Bi3 Na1 S5 [C2/c, No. 15]
functional: r2SCAN+rVV10
remark: without LO-TO splitting
highest-frequency Γ mode without LO–TO splitting: 273 cm-1

Al1 Ca1 Cd1 K1 S4 [Pc, No. 7]
functional: r2SCAN
remark: without LO-TO splitting
highest-frequency Γ mode without LO–TO splitting: 475 cm-1